compound; symmetry; case; functional; remark; elastic-constant Debye temperature T_D [K]; lab value
Zr2VGe6; #21; -; r²SCAN; -; 456.5; -
Ca4AgPd3Zn2; #5; -; PBEsol; -; 267.1; -
VSnO4; #31; -; PBEsol; -; 413.8; -
K2MnBr4; #139; -; r²SCAN; not the ground state; 169.7; -
KGeP; #160; -; PBEsol; -; 328.8; -
BaCuGa2; #63; -; r²SCAN; -; 244.8; -
MgCuGaTe3; #8; on the lattice of MgCuInTe3; PBEsol; -; 207.0; -
Mn3Co2; #15; -; PBEsol; -; 649.0; -
LuVPO; #51; -; SevenNet-l3i5 (machine-learned potential); -; 298.5; -
CsTiS2; #160; -; r²SCAN; -; 310.1; -
Cr5Ru3; #65; on the lattice of Cr5Fe3; PBEsol; -; 542.6; -
Gd2Cu2In; #127; -; r²SCAN; -; 245.7; -
Zr2HgAl; #123; -; r²SCAN; -; 285.0; -
MgTlAlTe4; #82; -; PBEsol; -; 166.4; -
Ta5Mo2; #12; -; HSE06; -; 312.9; -
CdZr3S; Cmcm; -; r²SCAN; -; 308.6; -
TiO2-II; -; -; PBEsol; -; 694.0; TiO2 (tetragonal): Debye temperature 760 K (single crystal)
ScPb; #62; -; HSE06; -; 201.7; -
Pd3Cu3Sn2; Pmmm; -; PBEsol; -; 263.0; -
La2FeO4; Fmmm; -; CHGNet 0.3.0 (machine-learned potential); -; 345.3; -
AuCoS2; R-3m; -; r²SCAN; -; 322.6; -
Y2HgAl; #123; -; PBEsol; -; 252.2; -
B2 FeSi; -; -; PBEsol; -; 653.7; FeSi (phase not stated): Debye temperature 680 K (from elastic constants, calculated from measured elastic constants)
Cu2Ni; #63; -; PBEsol; -; 419.6; -